First-principles data

Calculations on hexagonal Ra<sub>2</sub>CrNbO<sub>6</sub> [P6<sub>3</sub>/mmc] with r2SCAN+U yield a largest site-resolved magnetic moment of 2.35 μB, a magnetization of 0.00 T and an energy advantage of parallel spin alignment over the best alternative arrangement of -51 meV per magnetic atom.
With r2SCAN+U, we obtain for rhombohedral In<sub>3</sub>VO<sub>6</sub> [R3] a largest site-resolved magnetic moment of 1.56 μB, a magnetization of 0.00 T and an energy advantage of parallel spin alignment over the best alternative arrangement of -2 meV per magnetic atom.
Calculations on monoclinic CuMnO<sub>3</sub>F [C2/m] with r2SCAN+U+rVV10 yield a largest site-resolved magnetic moment of 2.57 μB, a magnetization of 0.62 T, a spin polarization ratio at the Fermi energy (absolute value) of 100 % and an energy advantage of parallel spin alignment over the best alternative arrangement of 7 meV per magnetic atom.
With r2SCAN, we obtain for rhombohedral MgNiGe<sub>2</sub>O<sub>6</sub> [R3] (remark: the magnetic order is undecided) a largest site-resolved magnetic moment of 1.65 μB, a magnetization of 0.24 T and an energy advantage of parallel spin alignment over the best alternative arrangement of -3 meV per magnetic atom.
Calculations on rhombohedral CaLa<sub>2</sub>CoO<sub>6</sub> [R-3] with r2SCAN+U (remark: the magnetic order is undecided) yield a largest site-resolved magnetic moment of 1.01 μB, a magnetization of 0.09 T and an energy advantage of parallel spin alignment over the best alternative arrangement of 0.0 meV per magnetic atom.
Calculations on triclinic La<sub>11</sub>V<sub>4</sub>O<sub>26</sub> [P-1] with r2SCAN (remark: the magnetic order is undecided) yield a largest site-resolved magnetic moment of 0.36 μB, a magnetization of 0.02 T and an energy advantage of parallel spin alignment over the best alternative arrangement of 0.0 meV per magnetic atom.
With r2SCAN+U, we obtain for rhombohedral Y<sub>3</sub>VO<sub>6</sub> [R-3] (remark: the magnetic order is undecided) a largest site-resolved magnetic moment of 1.59 μB, a magnetization of 0.17 T and an energy advantage of parallel spin alignment over the best alternative arrangement of 0.0 meV per magnetic atom.
Calculations on Y4CBi2 [I4/mmm] with r2SCAN+rVV10 (remark: the magnetic order is undecided) yield a largest site-resolved magnetic moment of 0.08 μB, a magnetization of 0.05 T, a spin polarization ratio at the Fermi energy (absolute value) of 27 % and an energy advantage of parallel spin alignment over the best alternative arrangement of 1 meV per magnetic atom.
With r2SCAN+U, we obtain for monoclinic Cu<sub>3</sub>NiO(PO<sub>4</sub>)<sub>2</sub> [P2<sub>1</sub>/c] a largest site-resolved magnetic moment of 1.73 μB, a magnetization of 0.00 T and an energy advantage of parallel spin alignment over the best alternative arrangement of -11 meV per magnetic atom.
With r2SCAN+U, we obtain for orthorhombic MgFeTi<sub>4</sub>O<sub>10</sub> [Amm2] a largest site-resolved magnetic moment of 3.40 μB, a magnetization of 0.00 T and an energy advantage of parallel spin alignment over the best alternative arrangement of -12 meV per magnetic atom.
Calculations on L12 triiron aluminide [Pm-3m] with r2SCAN yield a largest site-resolved magnetic moment of 2.58 μB, a magnetization of 1.74 T, a spin polarization ratio at the Fermi energy (absolute value) of 47 % and an energy advantage of parallel spin alignment over the best alternative arrangement of 136 meV per magnetic atom. As measured, Fe3Al (Fm-3m) has an ordered moment of 2.2 μB (for Fe, Fe site with eight Fe neighbours) and a saturation magnetisation of 1.4 T.
Calculations on TiNb4In [C2/m] with r2SCAN (remark: the magnetic order is undecided) yield a largest site-resolved magnetic moment of 0.22 μB, a magnetization of 0.00 T, a spin polarization ratio at the Fermi energy (absolute value) of 0.00 % and an energy advantage of parallel spin alignment over the best alternative arrangement of 0.0 meV per magnetic atom.